## BN [P63/mmc]
PBE0@PBE results
theoretical VBM–CBM gap: 5.60 eV
observed: band gap = 6.0 eV (hexagonal, direct)

## NbVN2 [P3m1], -1% uniaxial strain along [1-100]
DFT (PBE) results
lattice parameter a: 3.088 Å
c: 5.732 Å
theoretical density: 5.980 g/cc
average nearest-neighbor distance ⟨dNN⟩: 1.908 Å
smallest first-neighbour distance of vanadium: 1.840 Å
maximum first-shell bond length around vanadium: 1.945 Å

## CdIn4As4Se [R3m]
MACE-MPA-0 (machine-learned potential) results
min. optical phonon freq. at Γ (imag. as negative): 27.02 cm⁻¹

## Rh3Fe2Dy8B12 [#12]
DFT (PBE) results
E_f: -0.35 eV/atom